Calculated properties

## IrRh2Co9 (P-62m), +0.75% biaxial strain in the (0001) plane
DFT (LDA) results
remark: doubtful: the average over energy may be far from the value at the Fermi level itself, and can even change the other way
electronic density of states near the Fermi level (within about 0.4 eV): 1.272 states/eV per atom